Calculations on the (11-20) facet of wurtzite aluminum phosphide (11.7 Å film) with PET-OMAD-S+D3(BJ) (machine-learned potential) yield a surface energy of 1.22 J/m2.

With AM05, we obtain for the (110) facet of WAs (space group I4_1md, #109) (4.7 Å film) (remark: doubtful: it includes the strain energy of another functional's geometry) a surface energy of 1.13 J/m2.

With DFT-PBEsol, we obtain for the (110) facet of ScYN2 (space group P4/mmm, #123) (11.7 Å film) a surface energy of 1.04 J/m2.

Calculations on the (110) facet of ordered Sc0.5In0.5N (space group P4/mmm, #123) (6.8 Å film) with DFT-PBEsol yield a surface energy of 1.07 J/m2.

Calculations on the (11-20) facet of ordered AlP0.5As0.5 (space group R3m, #160) (9.9 Å film) with DFT (LDA) (remark: doubtful: it includes the strain energy of another functional's geometry) yield a surface energy of 0.96 J/m2.

Calculations on the (110) facet of ordered Hf0.5Ti0.5O2 (space group I4_1/amd, #141) (7.1 Å film) with PET-OMAD-S (machine-learned potential) yield a surface energy of 1.00 J/m2.

Calculations on the (001) facet of Pd2Ni3 (space group C2/m, #12) (10.9 Å film) with MEAM (force field) yield a surface energy of 1.71 J/m2.

With optB86b-vdW, we obtain for the (0001) surface of α-quartz GeO2 (space group P3221) (5.8 Å film) (remark: doubtful: it includes the strain energy of another functional's geometry) a surface energy of 1.74 J/m2.

With DFT (LDA), we obtain for the (11-20) facet of PbSiC2 (space group P3m1, #156) (3.4 Å film) a surface energy of 1.18 J/m2.

With DFT-PBEsol, we obtain for the (001) facet of B20 rhenium monosilicide (4.8 Å film) a surface energy of 2.22 J/m2.

Calculations on the (100) facet of Pd5Cu2 (space group C2/m, #12) (5.5 Å film) with DFT (LDA) yield a surface energy of 2.28 J/m2.

Calculations on the (100) facet of antimony telluride (space group Immm, #71) (4.3 Å film) with DFT-PBEsol yield a surface energy of 0.29 J/m2.

Calculations on the (001) surface of CoPd (space group C2/m) (4.4 Å film) with MACE-MPA-0 (machine-learned potential) yield a surface energy of 1.67 J/m2.

With DFT-PBE, we obtain for the (001) facet of cubic sodium selenoantimonate (space group I-43m, #217) (11.1 Å film) (remark: doubtful: it includes the strain energy of another functional's geometry) a surface energy of 0.16 J/m2.

With DFT (r2SCAN), we obtain for the (11-20) facet of ordered Hg0.5Mg0.5Te (space group R3m, #160) (6.9 Å film) a surface energy of 0.28 J/m2.

With DFT-PBE, we obtain for the (100) surface of LaAgOS (space group P4/nmm) (8.2 Å film) a surface energy of 0.75 J/m2.

Calculations on the (10-10) facet of vanadium nitride (space group P6_3/mmc, #194) (9.5 Å film) with RPBE yield a surface energy of 1.96 J/m2.

Calculations on the (11-20) surface of Na3Ag2Cl5 (space group R-3m) (8.1 Å film) with DFT-PBE yield a surface energy of 0.25 J/m2.

With DFT (r2SCAN), we obtain for the (101) facet of γ-titanium aluminide (11.5 Å film) a surface energy of 1.87 J/m2.

With DFT (LDA), we obtain for the (11-20) facet of HfNbN2 (space group P-3m1, #164) (4.5 Å film) a surface energy of 2.96 J/m2.

Calculations on the (110) facet of sphalerite-type cadmium selenide (6.6 Å film) with PET-MAD-S 1.6 (machine-learned potential) yield a surface energy of 0.40 J/m2.

With EAM (force field), we obtain for the (010) facet of AgAl3 (space group C2/m, #12) (5.9 Å film) a surface energy of 1.09 J/m2.

Calculations on the (110) facet of MnNiAl2 (space group P4/mmm, #123) (9.9 Å film) with DFT-PBEsol (remark: doubtful: it includes the strain energy of another functional's geometry) yield a surface energy of 2.03 J/m2.

With EAM (force field), we obtain for the (001) facet of bcc gold (11.6 Å film) a surface energy of 0.71 J/m2. In the lab, Au (fcc, Fm-3m) shows a mean surface energy of 1.4 J/m² (solid surface tension).